Simulation summary

formula  system  method  remark  result
breaking of the Si-O bond in a cluster model of SiO2, Si(OH)2F-OSi(OH)3, on reaction with HF in the aqueous phase  1 further explicit water, etchant at 1 mol/L, associative path  r²SCAN-D4/SMD//B3LYP-D4  this method missed its lab check; in ωB97M-V/SMD it lies below a neighboring minimum, so is no barrier from that side  relative Gibbs energy of TS2 (hydrogen transfer, 25 °C, separated reactants as zero) 15.7 kJ/mol
amorphous InGaZnO4 with 6.9 OH per nm²  C atom (in C5H14NOSn; bonded to H, 2 C and Sn) of the adsorbed product of the step O-Sn(iPr)(NMe2)2* + H2O → O-Sn(iPr)(NMe2)(OH)* + HNMe2 (earlier: Sn(iPr)(NMe2)3 binds at O-H and loses NMe2 as HNMe2), coverage 0.86 per nm²  PBEsol ΔSCF on r²SCAN+rVV10 geometries  not checked against measurements; one small patch, and a learned potential made the glass; the surface is metastable, as it has a lower form; the product may have lower forms  core-level C 1s binding-energy shift (relative to C bonded to H, 2 C and Sn in gaseous Sn(iPr)(NMe2)3) -0.47 eV